InTlSr2Br5Cl (P1)
functional: vdW-DF-cx
formation energy referenced to the R3 phases of Sr2TlInBr6 and Sr2TlInCl6: 0.367 meV/atom